Computed values

tetragonal Cu1 Th2 (#140)
functional: DFT (PBEsol)
density of states within about 0.2 eV of the Fermi level: 1.113 states/eV per atom
shear modulus (Hill average): 33.67 GPa
Young's modulus (Hill average): 88.90 GPa
elastic constant C11: 132.2 GPa
elastic constant C12: 66.96 GPa
elastic constant C13: 57.57 GPa

trigonal S3 Se1 Sn1 Ta1 (#156), cell parameters taken from VSnS$_{3}$Se
functional: DFT (PBEsol)
density of states within about 0.2 eV of the Fermi level: 0.345 states/eV per atom

trigonal Hg2 Sb2 Te5 (#164), (0001) biaxial strain, ε = -1%
functional: PBE+D3(BJ)
remark: doubtful
density of states within about 0.2 eV of the Fermi level: 0.263 states/eV per atom
energy relative to the unstrained cell: 1.128 meV/atom

trigonal Ag1 Bi1 In1 Ni3 (#156)
functional: DFT (PBEsol)
density of states within about 0.2 eV of the Fermi level: 0.451 states/eV per atom
Drude plasma energy (mean over directions): 4.604 eV
Drude plasma energy (in the basal plane): 4.988 eV
Drude plasma energy (along c): 3.721 eV
resistivity times mean free path, ρλ (mean over directions): 13.29 10⁻¹⁶ Ω m²
resistivity times mean free path, ρλ (in the basal plane): 11.54 10⁻¹⁶ Ω m²

Pb3C2Ge (P3m1)
functional: DFT-LDA
density of states within about 0.2 eV of the Fermi level: 0.220 states/eV per atom

CaF2-type cobalt disilicide, (001) biaxial strain, ε = +2.4%
functional: WC
density of states within about 0.2 eV of the Fermi level: 0.362 states/eV per atom
mean Fermi velocity: 7.081 10⁵ m/s

TaGe (F-43m)
functional: PBEsol+SOC
density of states within about 0.2 eV of the Fermi level: 0.858 states/eV per atom
mean Fermi velocity: 3.549 10⁵ m/s

monoclinic ordered W$_{0.625}$Mo$_{0.375}$ (#3), shear strain of +1.12% between the [001] and [010] directions
functional: DFT (r2SCAN)
density of states within about 0.2 eV of the Fermi level: 0.448 states/eV per atom
energy relative to the unstrained cell: 0.885 meV/atom
shear stress: 1.599 GPa

TiAl3-type Pd$_{3}$In, relaxed from I4/mmm polymorph 2
functional: revPBE
density of states within about 0.2 eV of the Fermi level: 0.402 states/eV per atom
mean Fermi velocity: 6.603 10⁵ m/s
energy relative to the I4/mmm (form 1) structure: 2.350 meV/atom

antiperovskite Cr$_{3}$GaN
functional: DFT (PBEsol)
density of states within about 0.2 eV of the Fermi level: 0.992 states/eV per atom

cubic Cd1 Ge1 Na2 (#216), cell parameters taken from Na$_{2}$CdPb
functional: DFT (PBEsol)
density of states within about 0.2 eV of the Fermi level: 0.212 states/eV per atom
mean Fermi velocity: 5.812 10⁵ m/s

hexagonal Bi1 Hf1 Ru1 (#189), at a pressure of 2 GPa
functional: LAK
density of states within about 0.2 eV of the Fermi level: 0.531 states/eV per atom

rhombohedral ordered Sn$_{2.5}$Ge$_{0.5}$C$_{2}$ (#160), at a pressure of 2.5 GPa
functional: AM05
density of states within about 0.2 eV of the Fermi level: 0.173 states/eV per atom

orthorhombic Al4 Co2 Pt1 Ru1 (#65), (001) biaxial strain, ε = -0.5%
functional: DFT-LDA
density of states within about 0.2 eV of the Fermi level: 0.350 states/eV per atom
energy relative to the unstrained cell: 0.493 meV/atom
mean in-plane stress, positive in tension: -1.589 GPa

L11 NiCu, at a pressure of 3 GPa
functional: DFT (PBE)
remark: doubtful
density of states within about 0.2 eV of the Fermi level: 0.863 states/eV per atom
spin polarisation near the Fermi level: -20.84 %

orthorhombic Co1 Pt1 Ru1 Si6 (#44), (100) biaxial strain, ε = -0.75%
functional: DFT-LDA
density of states within about 0.2 eV of the Fermi level: 0.239 states/eV per atom